DFT results

GaIn5P4As2 in P1, neutral missing arsenic atom (V_{As}) (next to 4 In), 24-atom simulation cell by PBEsol (remark: doubtful) -> net spin moment of the cell 0.186 μB, largest spin moment on one atom 0.022 μB
H2Mg2SiO5 in Cm, neutral missing hydrogen atom (V_{H}) (site 1 of 2), 40-atom simulation cell by LDA -> net spin moment of the cell 1 μB
InSc2N3 in Immm, germanium replacing nitrogen (Ge_{N}) (site 1 of 2), 1/15 substitution by r²SCAN -> net spin moment of the cell 1 μB, largest spin moment on one atom 0.224 μB
BN, neutral B vacancy in a sheet, 32-atom cell by MS2 -> net spin moment of the cell 3 μB, largest spin moment on one atom 0.582 μB
hetaerolite (Mn2ZnO4), neutral manganese-on-zinc antisite defect (Mn_{Zn}), 28-atom simulation cell by PBE+U (remark: not the ground state) -> net spin moment of the cell 37 μB, largest spin moment on one atom 4.605 μB
CuAu-I In0.5Al0.5As, neutral missing arsenic atom (V_{As}), (001)-oriented, in-plane biaxial strain of +2%, supercell size 32 atoms by LDA (remark: doubtful) -> net spin moment of the cell 0.000 μB, largest spin moment on one atom 0.000 μB
Ti2BiNaO6 in C2/m, nitrogen replacing oxygen (N_{O}) (3-fold site), 1/18 substitution by PBE -> net spin moment of the cell 1 μB, largest spin moment on one atom 0.274 μB
CaSO4 in Pmn2_1, neutral missing sulfur atom (V_{S}), 24-atom simulation cell by vdW-DF-cx -> net spin moment of the cell 6 μB, largest spin moment on one atom 1.729 μB
GaInO3 in R-3, neutral missing indium atom (V_{In}), 40-atom simulation cell by PBE -> net spin moment of the cell 3 μB, largest spin moment on one atom 0.451 μB
Ga4Te3S in P3m1, Bi substituting for S, 1 in 4 by PBE+D4 (remark: doubtful) -> net spin moment of the cell 0.226 μB, largest spin moment on one atom 0.045 μB
BTaO4 in I4_1/amd, cadmium replacing boron (Cd_{B}), 1/6 substitution by PBEsol -> net spin moment of the cell 0.993 μB, largest spin moment on one atom 0.147 μB
CoGa2O4 in I41/amd, Sb substituting for Co, 1 in 4 by r²SCAN (remark: doubtful: the moment doesn't fit the electron count, so bands are partly filled on this k-mesh) -> net spin moment of the cell 2.23 μB, largest spin moment on one atom 2.650 μB